{"formula": "ScAl3C3", "sg": "P63/mmc", "xc": "PET-OMat-S (machine-learned potential)", "remark": "without LO-TO splitting", "highest optical phonon frequency at Γ [cm-1]": 767}
{"formula": "ordered Rb0.8K0.2I", "sg": "Immm", "xc": "PBEsol", "electron band mass [m₀]": 0.32}
{"formula": "Fe3Sn", "sg": "Pm-3n", "xc": "PBEsol", "ΔHf [eV atom⁻¹]": 0.1}
{"formula": "Ga2SeS", "sg": "R3m", "case": "R3m order with 50% unlike pairs", "xc": "MS-B86bl", "remark": "doubtful: it includes the strain energy of another functional's geometry", "energy relative to the ordered P2/m structure [meV/atom]": -0.224}